Computed values

- double perovskite Cs2AgAsCl6: r2SCAN+rVV10 magnetization M 0.00 μ_B/atom
- tetragonal In1 Ta2 Ti2 (I4/mmm): DFT (PBEsol) magnetization M 0.00 μ_B/atom
- Nb2CAs MAX phase (P63/mmc): r2SCAN meta-GGA magnetization M 0.00 μ_B/atom
- trigonal Al1 Mg2 Rh3 (P-3m1): r2SCAN meta-GGA magnetization M 0.00 μ_B/atom
- tetragonal Ba4 Bi2 O1 (I4mm): HSE06 hybrid DFT magnetization M 0.00 μ_B/atom
- Pb4BiFeTi4O15 (Cmm2): r2SCAN+U magnetization M 0.00 μ_B/atom
- HfTiO4 (P21212): HSE06 hybrid DFT magnetization M 0.00 μ_B/atom
- tetragonal Mn11 Pd21 (P4/mmm): r2SCAN meta-GGA magnetization M 0.66 μ_B/atom
- rhombohedral Al3 Fe1 Y2 (R-3m): r2SCAN meta-GGA magnetization M 0.43 μ_B/atom
- 2H-CuAlO2: HSE06 hybrid DFT magnetization M 0.00 μ_B/atom
- scheelite ErVO4: r2SCAN meta-GGA (remark: 4f moments left out) magnetization M 0.00 μ_B/atom
- monoclinic K1 P1 Se5 Ti1 (C2/m): r2SCAN meta-GGA magnetization M 0.00 μ_B/atom
- Ag6Au7 (R-3m): r2SCAN meta-GGA magnetization M 0.00 μ_B/atom
- triclinic Al1 Ge1 (P-1): r2SCAN meta-GGA magnetization M 0.00 μ_B/atom
- orthorhombic Ga1 S6 Y3 (Cmc21): r2SCAN+rVV10 magnetization M 0.00 μ_B/atom
- rhombohedral Bi2 Sr1 Te4 (R-3m): vdW-DF3-opt2 magnetization M 0.00 μ_B/atom
- orthorhombic Ag4 Al1 Ca1 (Cmmm): revTPSS magnetization M 0.00 μ_B/atom
- hexagonal Co3 Ni2 Pr1 (P6/mmm): r2SCAN meta-GGA (remark: 4f moments left out) magnetization M 0.95 μ_B/atom
- cubic Ga16 Rh7 Ti6 (Fm-3m): r2SCAN meta-GGA magnetization M 0.00 μ_B/atom
- tetragonal O2 Sr1 Y2 (I4/mmm): DFT (PBEsol) magnetization M 0.00 μ_B/atom
- monoclinic Ga3 S2 Te2 (C2/m): r2SCAN meta-GGA magnetization M 0.00 μ_B/atom
- trigonal Ba2 La3 Nb1 O15 Ti3 (P3c1): HSE06 hybrid DFT magnetization M 0.00 μ_B/atom
- triclinic O7 Si2 V2 (P-1): r2SCAN meta-GGA magnetization M 0.00 μ_B/atom
- monoclinic Li1 S3 Sb1 Sr1 (P21/c): r2SCAN meta-GGA magnetization M 0.00 μ_B/atom
- tetragonal In1 Li1 Te4 Zn2 (I-42m): HSE06+D3 magnetization M 0.00 μ_B/atom
- orthorhombic Ca3 Ge3 Ir2 (Cmcm): r2SCAN meta-GGA magnetization M 0.00 μ_B/atom
- Tb3MgCd2 (Cmmm): r2SCAN meta-GGA (remark: 4f moments left out) magnetization M 0.00 μ_B/atom
- orthorhombic Cu1 In1 Mg2 S4 (Pmn21): HSEsol magnetization M 0.00 μ_B/atom
- Hf3SnC (Cmcm): DFT (PBEsol) magnetization M 0.00 μ_B/atom
- KSmMo2O8 (I-4): r2SCAN meta-GGA (remark: 4f moments left out) magnetization M 0.00 μ_B/atom
- rhombohedral Al2 Li6 Mg1 (R-3m): r2SCAN meta-GGA magnetization M 0.00 μ_B/atom
- alpha-BaZn2As2: r2SCAN meta-GGA magnetization M 0.00 μ_B/atom